Compound, Functional, Remark, Result
"BaSe(100) [Fm3̄m] covered by ZrC(100) [Fm3̄m], coincidence cell 2", r²SCAN+rVV10 with HSE06 band edges, this method failed a lab check: a barrier's change between two metals on one substrate, E_c − E_F at the interface 1.37 eV; E_F − E_v at the interface 1.30 eV
Ge(111) [Fd3̄m] covered by Zn(0001) [P6₃/mmc], r²SCAN+rVV10 with HSE06 band edges, this method failed a lab check: a barrier's change between two metals on one substrate, E_c − E_F at the interface 0.650 eV; E_F − E_v at the interface 0.0214 eV
LiCl(100) [Fm3̄m] covered by Nb₅Si₃(100) [I4/mcm], r²SCAN+rVV10 with HSE06 band edges, this method failed a lab check: a barrier's change between two metals on one substrate, E_c − E_F at the interface 3.53 eV; E_F − E_v at the interface 4.36 eV
Ni(111) on LiTaO3(10−10) (lithium niobate structure), r²SCAN+rVV10 with HSE06 band edges, -, E_c − E_F at the interface 1.57 eV
Ga₂O₃(100) [C2/m] covered by Mg(101̄1) [P6₃/mmc], r²SCAN+rVV10 with HSE06 band edges, this method failed a lab check: a barrier's change between two metals on one substrate, E_c − E_F at the interface -0.118 eV; E_F − E_v at the interface 4.29 eV
La₂O₂Te(103) [I4/mmm] covered by Ni₃N(0001) [P6₃22], r²SCAN+rVV10 with HSE06 band edges, this method failed a lab check: a barrier's change between two metals on one substrate, E_c − E_F at the interface 1.31 eV; E_F − E_v at the interface 1.31 eV
BeS(110) [F4̄3m] covered by Fe(110) [Im3̄m], r²SCAN+rVV10 with HSE06 band edges, this method failed a lab check: a barrier's change between two metals on one substrate, E_c − E_F at the interface 1.38 eV; E_F − E_v at the interface 2.70 eV
KMgF₃(100) [Pm3̄m] covered by Fe(100) [Im3̄m], r²SCAN+rVV10 with HSE06 band edges, this method failed a lab check: a barrier's change between two metals on one substrate, E_c − E_F at the interface 2.83 eV; E_F − E_v at the interface 6.97 eV